According to DD-r2SCAN, a Sc-on-Ga substitution in monoclinic ZnGaInO4 (P2/m) (cation-ordered structure, lowest-energy configuration for each charge state) (remark: not checked against measurements) has a relaxation volume (charge 0) of 6.3 Å³, a slope of the formation energy with tensile biaxial strain in the (001) plane (charge 0) of -46 meV/% and a slope of the formation energy with tensile strain under uniaxial stress along [100] (charge 0) of -2 meV/%.